Computed values

According to HSE06 on r2SCAN geometries, an O atom (bonded to 1 In, 1 Ga and 2 Zn at 1.92 to 2.14 Å) in amorphous InGaZnO4 of low density (4.75 g/cm³) (defect-free, quenched sample 7) (remark: such values missed their lab check; a learned potential made the glass) has a ¹⁷O quadrupole coupling C_Q (eQV_zz/h) of -2.26 MHz.